clean (10$\bar{1}$0)-oriented AlN surface, reaction AlCH3(g) → AlCH3* (adsorption of a growth species), A = 1.23 nm² per surface cell; rev-vdW-DF2//r2SCAN+rVV10 (remark: not checked against measurements); adsorption energy E(surface + adsorbate) − E(surface) − E(free adsorbate) -2.75 eV